First-principles data

At the HISS level, interstitial H near the Ge(110)/GeO₂ interface (0.9 Å into the amorphous GeO2 from interface 2, bonded to 1 O at charge +1, bonded to 1 O at charge -1) (remark: one site in one model; a metastable level in HSE06; includes a wider rearrangement of the stack; the H stays a proton, with its electrons on the stack's own atoms; the same calculation in HSE06 missed its lab check) shows an ε(0/-1) − E_VBM, Ge of 0.56 eV.

At the TASK level, interstitial H near the Ge(001)/HfO₂ interface (2.3 Å into the Ge from interface 2, the lower (001) face of Ge against HfO2, bonded to 2 Ge at charge +1, bonded to 1 Ge at charge -1) (remark: one site in one model; a metastable level in HSE06; the same calculation in HSE06 missed its lab check) shows an ε(+1/0) − E_VBM, Ge of 0.36 eV.

At the HISS level, the fluorine–oxygen-vacancy complex in the vicinity of the Ge(001)–Al₂O₃ interface (0.4 Å into the amorphous Al2O3 from interface 1, the upper (001) face of Ge against Al2O3) (remark: one site in one model; one charge is only metastable; includes a wider rearrangement of the stack; its depth differs with its charge; the same calculation in HSE06 missed its lab check) shows an ε(-1/-2) − E_VBM, Ge of 1.29 eV and an ε(-1/-3) − E_VBM, Ge of 1.15 eV.